Calculated properties

compound & space group & case & theory & remark & electron band mass [mₑ] & expt. \\
\hline
Ga2AlB2As5 & Cm & +1% biaxial strain in the (010) plane & PBEsol & doubtful: the gap is so narrow that the bands may be inverted & 0.32 & - \\
C7H7BrO4 & P-1, No. 2 & - & rVV10 & doubtful & 8.84 & - \\
Al2O6Te & P-31m, No. 162 & under biaxial strain of +3% in the (11-20) plane & SCAN & - & 0.31 & - \\
C5FeO5 & C2/c, No. 15 & - & mBEEF & - & 3.73 & - \\
Br6In2RbY & R3, No. 146 & with the lattice vectors of RbYIn2Cl6 & r2SCAN & doubtful: it relaxed to a cell whose proportions differ from the given one's by over 8% & 0.88 & - \\
Na2GaI3 & C2/c & - & PBEsol & doubtful & 0.44 & - \\
HgMg2SeTe2 & C222, No. 21 & - & HSE06 & - & 0.11 & - \\
Ag2GeO4Pb & I222, No. 23 & under 4 GPa & vdW-DF-C09 & - & 0.70 & - \\
Pd3S8Ta2 & P-3m1, No. 164 & - & r²SCAN+D3(BJ) & - & 1.28 & - \\
C13H12Cl2N2OZn & P-1 & at 2 GPa & r²SCAN+rVV10 & - & 4.78 & - \\
anatase TiO2 & I41/amd & +3.38% shear strain between [001] and [100] & BLYP & - & 0.62 & unstrained TiO2 (anatase, I41/amd): electron mass = 1 m_e (smallest effective mass, slightly oxygen-deficient) \\
MoSe6Te2W3 & Pmm2, No. 25 & shear strain of +2.25% between the [010] and [001] directions & r²SCAN+D3(BJ) & - & 0.59 & - \\
CaK2Se2 & P-3m1, No. 164 & under biaxial strain of -0.8% in the (10-10) plane & HSE06 & - & 0.27 & - \\
Na2MnS2 & Ibam & - & PBEsol & not the ground state & 1.95 & - \\
Cd2Se3Te2Zn3 & Cm, No. 8 & with the lattice vectors of Mg2Zn3Se3Te2 & r2SCAN & - & 0.11 & - \\
Cu2Tl2SiGeSe8 & C2 & - & r2SCAN & - & 0.12 & - \\
AtCl3Si & Pmn2_1, No. 31 & with the lattice vectors of SiBr3At & HSE06+D3 & - & 0.76 & - \\
tetragonal strontium stannate & I4/mcm, No. 140 & under 3 GPa & PBEsol & - & 0.30 & - \\
CrF6In & R-3, No. 148 & - & PBEsol & - & 1.95 & - \\
Al3Ga5Sb8 & Amm2, No. 38 & - & r2SCAN & doubtful & 0.06 & - \\
CeFN & R-3m, No. 166 & with the lattice vectors of ThNF & r2SCAN & doubtful & 7.69 & - \\
N-niobium pentoxide & - & - & HSE06 & - & 0.66 & Nb2O5 (phase not stated): electron mass = 3 m_e (density-of-states) \\
C18H10S4 & P-1, No. 2 & - & HSE06+D3(BJ) & - & 0.77 & - \\
PbHfO3 & Ima2 & +1.5% shear strain between [001] and [010] & PBEsol & - & 0.44 & - \\